First-principles data

| crystal | space group | system | method | result |
|---|---|---|---|---|
| TaW intermetallic | Cmmm, no. 65 | - | MS-PBEl | electronic density of states near the Fermi level (within about 0.2 eV) 0.722 states/eV per atom; Fermi velocity averaged over the Fermi surface 6.733 10⁵ m/s |
| HfPtSSe$_3$ | P3m1, no. 156 | 3 GPa | LDA | calculated E$_{gap}$ 0.0 eV |
| scandium indium aluminum oxide (ScIn$_2$AlO$_6$) | C2/m, no. 12 | - | r2SCAN | calculated E$_{gap}$ 2.2 eV |
| CaZn$_2$GaAl intermetallic | I-4m2, no. 119 | - | PBEsol | ρλ along the c-axis 12.79 10⁻¹⁶ Ω m² |